LAK on r2SCAN geometries gives an O atom (bonded to 2 Ga and 1 Zn; 2.69 Å from the defect) at an O vacancy (charge +2; the missing O was bonded to 1 In and 2 Ga; nearest metals Ga at 2.0 Å, In at 2.4 Å, Ga at 3.0 Å, Ga at 3.1 Å and Ga at 3.2 Å) in amorphous mixed oxide of indium, gallium and zinc in the atomic proportions 1:2:1 (remark: such values missed their lab check; a learned potential made the glass) a ¹⁷O quadrupole coupling constant (C_Q) of -4.84 MHz.
HSE06 hybrid DFT gives near-interface Y_Hf in an a-HfO2/a-InGaZn4O7 stack (0.7 Å from interface 1 in a-HfO2, coordinated by 5 O) (remark: one site in one model; a metastable level; involves a charge at which the stack's own anions bond to each other; this method missed its lab check; includes rebonding) a total mass-weighted displacement, +1/0 of 9.4 amu^½ Å.